Calculated properties

We ran DFT (PBEsol) on V₂AlC MAX phase and found that its density of states N(E) averaged over approximately EF ± 0.4 eV is 0.546 states/eV per atom. When Va_Al⁰ in Zr₃Ta₃Al₂C₄ [P-3m1, no. 164] (periodic cell with 36 atoms) is calculated with DFT (PBEsol), the density of states N(E) averaged over approximately EF ± 0.4 eV is 0.431 states/eV per atom. We ran DFT (PBE) on V substituting for Ti (8-fold site) in Ti5Ge3 [P63/mcm] (5% V) and found that its density of states N(E) averaged over approximately EF ± 0.4 eV is 0.729 states/eV per atom. We ran DFT (PBEsol) on Bi_Si (8-fold site) in LaMg₄Si₃ [P4/mmm, no. 123] (substitution level 1/12) and found that its density of states N(E) averaged over approximately EF ± 0.4 eV is 0.334 states/eV per atom. When W substituting for Li in hcp Li [P63/mmc] (1 in 48) is calculated with TPSS, the density of states N(E) averaged over approximately EF ± 0.4 eV is 0.509 states/eV per atom. We ran DFT (PBE) on Co₄NiSi₁₀ [P-1, no. 2] and found that its density of states N(E) averaged over approximately EF ± 0.4 eV is 0.291 states/eV per atom. We ran DFT-LDA on SnC₃Si₁₂ [I-4m2, no. 119] and found that its density of states N(E) averaged over approximately EF ± 0.4 eV is 0.212 states/eV per atom and its ΔE_mix vs. P-4m2 SnSi₃ and P-4m2 CSi₃ is 130.9 meV atom⁻¹. When Pd_Au in A15 Zr₃Au [Pm-3n, no. 223] (substitution level 1/8) is calculated with DFT (PBEsol), the density of states N(E) averaged over approximately EF ± 0.4 eV is 0.989 states/eV per atom. We ran AM05 on Co_Ni⁰ in CoNiSi₄ [R-3m, no. 166] (periodic cell with 24 atoms) and found that its density of states N(E) averaged over approximately EF ± 0.4 eV is 0.229 states/eV per atom. We ran DFT (PBE) on Zr_Ti⁰ in HfZr₂TiN₄ [Pmm2, no. 25] (periodic cell with 32 atoms) and found that its density of states N(E) averaged over approximately EF ± 0.4 eV is 0.293 states/eV per atom. We ran DFT (PBEsol) on Ta5Ge3 [I4/mcm] and found that its density of states N(E) averaged over approximately EF ± 0.4 eV is 0.380 states/eV per atom. When Zn_Ag in LaAgPbSb [P4/nmm, no. 129] (substitution level 1/8) is calculated with DFT (PBE), the density of states N(E) averaged over approximately EF ± 0.4 eV is 0.556 states/eV per atom. We ran PW91 on Va_Ge⁰ (6-fold site) in ordered Pt₂Ge₁.₅Si₁.₅ [P-6m2, no. 187] (periodic cell with 30 atoms) and found that its density of states N(E) averaged over approximately EF ± 0.4 eV is 0.348 states/eV per atom. When Ag substituting for Cu (site 1 of 7) in CaHfCu7Hg3 [Pm] (7.14% Ag) is calculated with DFT (PBE), the density of states N(E) averaged over approximately EF ± 0.4 eV is 0.459 states/eV per atom. When Sn₃Ge₅Si₄C₄ [Cm, no. 8] is calculated with DFT (PBEsol), the density of states N(E) averaged over approximately EF ± 0.4 eV is 0.285 states/eV per atom and the ΔE_mix vs. Pmn21 Ge₂SiC and Pmn21 Sn₂SiC is -11.25 meV atom⁻¹. We ran rSCAN on ZrTiNO [R3m, no. 160] and found that its density of states N(E) averaged over approximately EF ± 0.4 eV is 0.403 states/eV per atom. When Va_N⁰ in delta′-NbN [P6₃/mmc, no. 194] (periodic cell with 36 atoms) is calculated with DFT (PBE), the density of states N(E) averaged over approximately EF ± 0.4 eV is 0.294 states/eV per atom. When C_N in rock-salt HfN (substitution level 1/16) is calculated with DFT (PBEsol), the density of states N(E) averaged over approximately EF ± 0.4 eV is 0.298 states/eV per atom. We ran r2SCAN meta-GGA on Zn substituting for Al (next to 8 Al, 3 Mo and 1 Ti) in TiMoAl6 [C2/m] (1 in 18) and found that its density of states N(E) averaged over approximately EF ± 0.4 eV is 0.268 states/eV per atom. We ran RPBE on a neutral Mg-on-Sn antisite in LiMgPtSn [F-43m] (32-atom cell) and found that its density of states N(E) averaged over approximately EF ± 0.4 eV is 0.251 states/eV per atom. We ran DFT (PBEsol) on AlB2-type YB₂ [P6/mmm, no. 191] and found that its density of states N(E) averaged over approximately EF ± 0.4 eV is 0.336 states/eV per atom. We ran DFT (PBE) on a neutral C interstitial in Ti5Se4 [I4/m] (27-atom cell) and found that its density of states N(E) averaged over approximately EF ± 0.4 eV is 0.688 states/eV per atom. When Va_B⁰ in RuB2-type OsB₂ (periodic cell with 24 atoms) is calculated with LAK, the density of states N(E) averaged over approximately EF ± 0.4 eV is 0.169 states/eV per atom. When Cl_Se (site 2 of 2) in Ti₂VS₄Se₂ [P3m1, no. 156] (substitution level 1/8) is calculated with PBE+D3(BJ), the density of states N(E) averaged over approximately EF ± 0.4 eV is 0.416 states/eV per atom, the spin polarisation of the electronic states near the Fermi level is 26.78 %, the total magnetization of the cell is 4.114 μB and the largest on-site spin moment is 0.990 μB. We ran r2SCAN meta-GGA on ZrNb3B8 [P6/mmm] and found that its density of states N(E) averaged over approximately EF ± 0.4 eV is 0.297 states/eV per atom. When BiTaSe₄ [P-6m2, no. 187] (at a (0001) biaxial strain of -1.5%) is calculated with PBE+D3(BJ), the density of states N(E) averaged over approximately EF ± 0.4 eV is 0.665 states/eV per atom. We ran rVV10 on FeCo₅ [P-6m2, no. 187] and found that its density of states N(E) averaged over approximately EF ± 0.4 eV is 1.211 states/eV per atom, its spin polarisation of the electronic states near the Fermi level is -43.35 % and its largest on-site spin moment is 2.363 μB. We ran optB88-vdW on orthorhombic PtSi [Pnma, no. 62] and found that its density of states N(E) averaged over approximately EF ± 0.4 eV is 0.234 states/eV per atom. We ran DFT (PBE) on La_In⁰ in LaIn₃ [Pm-3m, no. 221] (periodic cell with 32 atoms) and found that its density of states N(E) averaged over approximately EF ± 0.4 eV is 0.525 states/eV per atom. We ran r2SCAN meta-GGA on In_Si (site 1 of 5) in Co₂Ni₂Si₇Ge [Fmm2, no. 42] (substitution level 1/14) and found that its density of states N(E) averaged over approximately EF ± 0.4 eV is 0.223 states/eV per atom. We ran GFN1-xTB (tight binding) on Ti2Pt3Se10 [P-3m1] and found that its density of states N(E) averaged over approximately EF ± 0.4 eV is 0.842 states/eV per atom. When Va_Te⁰ (next to 3 Ga and 1 Li) in LiGaTe₂ [R3m, no. 160] (periodic cell with 28 atoms) is calculated with DFT-LDA, the density of states N(E) averaged over approximately EF ± 0.4 eV is 0.258 states/eV per atom.